First-principles data

Calculations on MoNi4 [I4/m, #87] with DFT (r2SCAN) yield a shear modulus of 97.4 GPa, a Young's modulus of 258 GPa, a Poisson ratio of 0.33, a density of 9.70 g/cm³, a hydrostatic bulk modulus of 249 GPa and a universal anisotropy index of 1.1. In the lab, Ni0.8Mo0.2 (alloy, Fm-3m) shows a Young's modulus of 189 GPa (film, electrodeposited, 29 wt% Mo, about 6 nm grains, nanoindentation).